Mg5InGa (space group P4/mmm)
functional: LDA
remark: doubtful: it includes the strain energy of another functional's geometry
ΔHf: -0.07 eV/atom

AsTe (space group I4/mmm)
functional: r2SCAN-L
cell volume per atom: 27.8 Å³ per atom

CaSnSe2 (space group P4/mmm)
functional: LDA
ΔHf: -1.27 eV/atom

Hg3ZnSe4 (space group R3m), +2% biaxial strain in the (11-20) plane
functional: SG4
E_strained − E_unstrained: 5.243 meV per atom
mean in-plane stress (negative in compression): 1.592 GPa